Simulation summary

Calculations on the complex formed by boron at the carbon position and a silicon-on-carbon antisite in 4H-SiC (space group P63mc) (4H phase, q = +1, C lattice site with 4 C–Si distances of 1.89 Å) with r²SCAN (remark: such values missed their lab check; the frozen core may make Si's shifts 10 to 20% too large) yield a Si 2p initial-state CLS (binding-energy scale, perfect-crystal reference) of one atom at a distance of 1.3 Å from the defect centre of -1.03 eV, a Si 2p initial-state CLS (binding-energy scale, perfect-crystal reference) of one atom at a distance of 1.6 Å from the defect centre of 0.32 eV, a Si 2p initial-state CLS (binding-energy scale, perfect-crystal reference) of one atom at a distance of 2.4 Å from the defect centre of -0.13 eV, a Si 2p initial-state CLS (binding-energy scale, perfect-crystal reference) of one atom at a distance of 2.5 Å from the defect centre of -0.10 eV, a Si 2p initial-state CLS (binding-energy scale, perfect-crystal reference) of one atom at a distance of 2.6 Å from the defect centre of -0.13 eV and a Si 2p initial-state CLS (binding-energy scale, perfect-crystal reference) of one atom at a distance of 2.7 Å from the defect centre of -0.06 eV.
Calculations on palladium at the silicon position in zincblende Si0.5Ge0.5 (+2 charge state in the ordered alloy) with r²SCAN (remark: such values missed their lab check; one k-point can split like atoms by about 0.3 eV; the frozen core may make Si's shifts 10 to 20% too large) yield an initial-state Si 2p core-level binding-energy shift relative to the perfect crystal, averaged over 11 atoms 3.9 Å from the defect center of 0.44 eV and a Si 2p initial-state CLS (binding-energy scale, perfect-crystal reference) of one atom at a distance of 4.0 Å from the defect centre of 0.45 eV.
Calculations on the complex formed by a silicon-on-nitrogen antisite and titanium at the silicon position in β-Si3N4 (+1 charge state, on the 3-fold coordinated N site (N–Si = 1.73 Å)) with r²SCAN (remark: such values missed their lab check; the frozen core may make Si's shifts 10 to 20% too large) yield a Si 2p initial-state CLS (binding-energy scale, perfect-crystal reference) of one atom at a distance of 3.8 Å from the defect centre of 0.92 eV and a Si 2p initial-state CLS (binding-energy scale, perfect-crystal reference) of one atom at a distance of 3.9 Å from the defect centre of 0.90 eV.